DFT results

| formula | space group | case | method | remark | result |
|---|---|---|---|---|---|
| CoIr | #123 | - | optB88-vdW | - | electronic DOS in a window of about ±0.4 eV centered on the Fermi energy 1.432 states/eV per atom; spin polarization ratio near the Fermi energy -6.89 %; VRH shear modulus G 154.9 GPa; Young's modulus (Voigt–Reuss–Hill average) 391.7 GPa; maximum site-projected spin moment 0.857 μ_B; Poisson's ratio from the Hill-averaged bulk and shear moduli 0.264 |
| SnSi₃Ge₄ | #25 | v(Sn)⁰ center, 32-atom supercell | PBE | - | average outward relaxation of the first-neighbor shell around the defect -0.352 Å; maximum host-atom displacement 0.580 Å |
| LiAgCl₂ | #123 | - | RPBE | - | hole effective mass m_h* harmonically averaged over directions 0.664 m₀ |
| Ti2Pt2GeSi | P-4m2 | neutral Pt-on-Ge antisite, under -0.75% of biaxial strain in the (001) plane, 48-atom cell, from the pure elements | LDA | doubtful: it includes the strain energy of another functional's geometry | formation energy E_f 2.55 eV |